Calculated properties

Crystal & System & Method & Remark & Result \\
\hline
O-deficient site (V_O) with 2 F added, close to the a-Al2O3/a-InGaZn4O7 interface & 0.4 Å into the amorphous Al2O3 from interface 2 & DFT-HSE06 & one site in one model & net spin moment of the cell at charge 0 0.00 Bohr magnetons \\
reaction Rh(C2H4)2(Cp)* → Rh(C2H4)(Cp)* + C2H4* on Rh(111) precovered with 5.1 H per nm² & 1.57 nm² cell & optB88-vdW//rev-vdW-DF2 & the same calculation in rev-vdW-DF2 missed its lab check on clean surfaces' barriers; a lower path, on which other bonds change too, may exist; any barrier to entering the layer is left out; only an estimate, as no saddle converged & saddle-point energy with respect to the gaseous reactant -0.26 eV \\
gas-phase electron-impact dissociative ionization e + W(CO)4(PH3) → W(CO)4⁺ + PH3 + 2e & - & r2SCAN-D4//ωB97X-D3(BJ) & not checked against measurements & thermodynamic energy threshold E_thr at 0 K 9.99 eV \\
fluorine incorporated in place of oxygen in an amorphous In-Zn-O network (In-to-Zn ratio of 1 to 5) & at an O site originally bonded to Zn at 1.98 Å, Zn at 2.01 Å, In at 2.16 Å, In at 2.23 Å, Fermi level at the conduction band minimum, against ½F2 and ½O2 & DFT-HSE06 & a learned potential made the glass; not checked against measurements; one site in one model; in a larger cell the conduction band may take its electrons & defect formation energy E^f[X^q] for q = -1 0.80 eV \\
amorphous In-Ga-Zn oxide (In:Ga:Zn = 4:1:1) & H on metal at an O vacancy holding one H (charge -1; with two electrons trapped on metals) & DFT-r2SCAN & such values missed their lab check, which had only other elements; a learned potential made the glass; most sites may ionize in a larger cell; some sites aren't minima in HSE06; some sites include a lasting rearrangement of the glass; most sites are probably less stable than at charge +1 & unsigned quadrupolar coupling C_Q of the ²H nucleus, average of 10 sites 0.059 MHz; lower end of the range of ²H C_Q magnitudes at 10 sites 0.027 MHz; largest absolute ²H quadrupole coupling constant C_Q among 10 sites 0.095 MHz; SD (1σ) of abs(C_Q) for ²H over 10 sites 0.020 MHz \\
surface step CH3CH2CH2CH2(ads) → CH3CH2CH2CH(ads) + H(ads) on CsCl-structured RuSi(110) with mixed Ru/Si termination & - & RPBE//rev-vdW-DF2 & not checked against measurements & reaction energy E_rxn, non-interacting separate adsorbates 0.63 eV \\
amorphous 3:1:2 indium-gallium-zinc oxide & O atom (bonded to 1 In, 1 Ga and 1 Zn; 3.78 Å from the defect) at an O vacancy (charge +2; the missing O was bonded to 1 In and 3 Zn; nearest metals Zn at 2.2 Å, In at 2.3 Å, Zn at 2.5 Å, Zn at 2.5 Å and Zn at 3.4 Å) & DFT-r2SCAN & not checked against measurements; a learned potential made the glass; without the cell's charged background, about 0.2 eV higher per unit of positive charge; with the core hole its sign may differ & initial-state O 1s binding energy relative to the average for oxygen in the defect-free film -0.50 eV; initial-state oxygen 1s core-electron binding energy minus that of the same atom without the defect -0.02 eV \\
a-Si3N4 with 4.3 NH2/nm² and 4.3 NH/nm² & tetraisopropoxohafnium adsorbed on a full inhibitor layer of acetylacetone (enol) (bound by Hacac + NH2* → C5H7O2* + NH3; 3.4 per nm²), less one molecule per cell,, 1.16 nm² cell & ωB97M-V//r2SCAN+rVV10 & not checked against measurements; crowded by its periodic images; one patch of a glass that a learned potential made; the slab has a lower form & molecular E_ads, negative for exothermic adsorption -1.40 eV \\